Computed values

Crystal	Symmetry	Functional	Result
monoclinic Pd₈SiP₂	C2/m	r2SCAN	palladium 4d occupation number per atom 9.2; band center ε_4d − E_F of occupied Pd states -3.35 eV; silicon 3p occupation number per atom 2.8; band center ε_3p − E_F of occupied Si states -4.31 eV; phosphorus 3p occupation number per atom 3.4; band center ε_3p − E_F of occupied P states -5.42 eV
PbNi2GeO6	R3	r2SCAN+U	germanium 4s occupation number per atom 0.6; mean energy of the filled germanium 4s states measured from the valence band edge -7.78 eV; germanium 4p occupation number per atom 0.9; mean energy of the filled germanium 4p states measured from the valence band edge -4.81 eV; oxygen 2p occupation number per atom 5.0; mean energy of the filled oxygen 2p states measured from the valence band edge -3.06 eV
MgAgAl3	P-1	r2SCAN	silver 4d occupation number per atom 9.7; band center ε_4d − E_F of occupied Ag states -6.25 eV; aluminum 3p occupation number per atom 2.4; band center ε_3p − E_F of occupied Al states -3.90 eV
orthorhombic BaMo₂F₈	Immm	r2SCAN+U	barium 5p occupation number per atom 6.0; mean energy of the filled barium 5p states measured from the valence band edge -11.08 eV; molybdenum 4d occupation number per atom 3.8; mean energy of the filled molybdenum 4d states measured from the valence band edge -2.41 eV; fluorine 2p occupation number per atom 5.6; mean energy of the filled fluorine 2p states measured from the valence band edge -4.23 eV
cubic Ni₆PdO₈	Fm3̄m	r2SCAN+U	nickel 3d occupation number per atom 8.2; mean energy of the filled nickel 3d states measured from the valence band edge -2.64 eV; palladium 4d occupation number per atom 7.9; mean energy of the filled palladium 4d states measured from the valence band edge -3.73 eV; oxygen 2p occupation number per atom 5.1; mean energy of the filled oxygen 2p states measured from the valence band edge -3.19 eV
orthorhombic CaCo₂GeN	Cmcm	r2SCAN	cobalt 3d occupation number per atom 7.8; band center ε_3d − E_F of occupied Co states -2.34 eV; germanium 4s occupation number per atom 1.5; band center ε_4s − E_F of occupied Ge states -9.49 eV; germanium 4p occupation number per atom 3.3; band center ε_4p − E_F of occupied Ge states -3.54 eV
orthorhombic Cu₂VO₄(OH)	P2₁2₁2₁	r2SCAN+U	copper 3d occupation number per atom 9.2; mean energy of the filled copper 3d states measured from the valence band edge -3.37 eV; vanadium 3d occupation number per atom 2.9; mean energy of the filled vanadium 3d states measured from the valence band edge -3.40 eV; oxygen 2p occupation number per atom 5.0; mean energy of the filled oxygen 2p states measured from the valence band edge -2.95 eV
monoclinic Ag₂Au₈Sn	C2/m	r2SCAN	silver 4d occupation number per atom 9.9; band center ε_4d − E_F of occupied Ag states -4.56 eV; gold 5d occupation number per atom 9.8; band center ε_5d − E_F of occupied Au states -4.45 eV; tin 5s occupation number per atom 1.7; band center ε_5s − E_F of occupied Sn states -7.37 eV
NbVPd2	P4/mmm	r2SCAN	niobium 4d occupation number per atom 4.2; band center ε_4d − E_F of occupied Nb states -2.28 eV; vanadium 3d occupation number per atom 3.8; band center ε_3d − E_F of occupied V states -1.75 eV; palladium 4d occupation number per atom 9.2; band center ε_4d − E_F of occupied Pd states -3.79 eV
SrMg9Al3	C2/m	r2SCAN	aluminum 3p occupation number per atom 3.4; band center ε_3p − E_F of occupied Al states -2.69 eV
trigonal Pb₂Bi₂Se₂S₃	P3̄m1	r2SCAN+rVV10	lead 6s occupation number per atom 1.9; mean energy of the filled lead 6s states measured from the valence band edge -7.25 eV; lead 6p occupation number per atom 1.5; bismuth 6s occupation number per atom 2.0; mean energy of the filled bismuth 6s states measured from the valence band edge -10.45 eV; bismuth 6p occupation number per atom 2.3
orthorhombic Cr₅Rh₆As	Immm	r2SCAN	arsenic 4p occupation number per atom 3.4; band center ε_4p − E_F of occupied As states -5.41 eV
trigonal C₆H₆Br₂	P3₂21	r2SCAN+rVV10	carbon 2p occupation number per atom 3.1; hydrogen 1s occupation number per atom 0.7; mean energy of the filled hydrogen 1s states measured from the valence band edge -5.11 eV; bromine 4p occupation number per atom 5.0; mean energy of the filled bromine 4p states measured from the valence band edge -1.99 eV
cubic MgSe (magnesium selenide)	Pm3̄n	r2SCAN+rVV10	selenium 4p occupation number per atom 5.4; mean energy of the filled selenium 4p states measured from the valence band edge -1.57 eV
VS3	P21/m	r2SCAN+rVV10	vanadium 3d occupation number per atom 3.8; band center ε_3d − E_F of occupied V states -2.86 eV; sulfur 3p occupation number per atom 4.3; band center ε_3p − E_F of occupied S states -3.91 eV
tetragonal Pb₂HfO₆	P4₂/mnm	r2SCAN	oxygen 2p occupation number per atom 4.9; mean energy of the filled oxygen 2p states measured from the valence band edge -2.00 eV
monoclinic FePd₆Au₂	C2/m	r2SCAN	iron 3d occupation number per atom 6.3; band center ε_3d − E_F of occupied Fe states -4.13 eV; palladium 4d occupation number per atom 9.3; band center ε_4d − E_F of occupied Pd states -2.50 eV; gold 5d occupation number per atom 9.7; band center ε_5d − E_F of occupied Au states -4.38 eV
trigonal Ti₂Te₃	P3̄1c	r2SCAN+rVV10	titanium 3d occupation number per atom 2.9; band center ε_3d − E_F of occupied Ti states -2.20 eV; tellurium 5s occupation number per atom 1.8; band center ε_5s − E_F of occupied Te states -11.77 eV; tellurium 5p occupation number per atom 4.5; band center ε_5p − E_F of occupied Te states -3.44 eV
Co4Zn5	I4/mmm	r2SCAN	cobalt 3d occupation number per atom 7.9; band center ε_3d − E_F of occupied Co states -2.47 eV; zinc 3d occupation number per atom 10; band center ε_3d − E_F of occupied Zn states -7.84 eV
rhombohedral ScPd₃Ga₃	R3̄	r2SCAN	scandium 3d occupation number per atom 1.8; band center ε_3d − E_F of occupied Sc states -2.55 eV; palladium 4d occupation number per atom 9.3; band center ε_4d − E_F of occupied Pd states -3.70 eV; gallium 4s occupation number per atom 1.1; band center ε_4s − E_F of occupied Ga states -6.88 eV
LiBaF3	Pm-3m	r2SCAN	barium 5p occupation number per atom 5.9; mean energy of the filled barium 5p states measured from the valence band edge -8.58 eV; fluorine 2p occupation number per atom 5.8; mean energy of the filled fluorine 2p states measured from the valence band edge -1.02 eV
orthorhombic Rb₂Pt₃PuS₆	Fmmm	r2SCAN+rVV10	rubidium 4p occupation number per atom 6.0; mean energy of the filled rubidium 4p states measured from the valence band edge -10.44 eV; platinum 5d occupation number per atom 8.6; mean energy of the filled platinum 5d states measured from the valence band edge -2.61 eV; plutonium 6d occupation number per atom 2.5; plutonium 5f occupation number per atom 5.1
monoclinic Tl₂Sr₂USe₆	C2/m	r2SCAN+rVV10	selenium 4p occupation number per atom 4.7; mean energy of the filled selenium 4p states measured from the valence band edge -1.45 eV
trigonal RbBaBiBr₆	P3̄1c	r2SCAN+rVV10	bismuth 6p occupation number per atom 2.0; bromine 4p occupation number per atom 5.6; mean energy of the filled bromine 4p states measured from the valence band edge -1.02 eV
orthorhombic TbMnGe	Pnma	r2SCAN	germanium 4p occupation number per atom 3.4; band center ε_4p − E_F of occupied Ge states -2.76 eV
orthorhombic Np₃O₇F	Cmmm	r2SCAN+U	fluorine 2p occupation number per atom 5.5; mean energy of the filled fluorine 2p states measured from the valence band edge -4.43 eV
Ba2Fe2Si2C	C2/m	r2SCAN	carbon 2p occupation number per atom 3.5; band center ε_2p − E_F of occupied C states -2.91 eV
C14 WBe₂	P6₃/mmc	r2SCAN	tungsten 5d occupation number per atom 4.8; band center ε_5d − E_F of occupied W states -2.55 eV
triclinic Cd₄Te₃O₁₁(TeO₃)	P1̄	r2SCAN	oxygen 2p occupation number per atom 5.1; mean energy of the filled oxygen 2p states measured from the valence band edge -2.54 eV
orthorhombic YMn₆Co₆	Immm	r2SCAN	yttrium 4d occupation number per atom 2.4; band center ε_4d − E_F of occupied Y states -2.61 eV; manganese 3d occupation number per atom 5.6; band center ε_3d − E_F of occupied Mn states -2.95 eV; cobalt 3d occupation number per atom 7.8; band center ε_3d − E_F of occupied Co states -2.41 eV
tetragonal Nb₉Mn₄Ge	I4/mcm	r2SCAN	niobium 4d occupation number per atom 4.3; band center ε_4d − E_F of occupied Nb states -1.98 eV; manganese 3d occupation number per atom 5.6; band center ε_3d − E_F of occupied Mn states -2.72 eV; germanium 4s occupation number per atom 1.2; band center ε_4s − E_F of occupied Ge states -9.57 eV
YV6Sn4Ge2	P6/mmm	r2SCAN	yttrium 4d occupation number per atom 2.3; band center ε_4d − E_F of occupied Y states -2.41 eV; vanadium 3d occupation number per atom 4.0; band center ε_3d − E_F of occupied V states -1.55 eV; tin 5s occupation number per atom 1.4; band center ε_5s − E_F of occupied Sn states -7.51 eV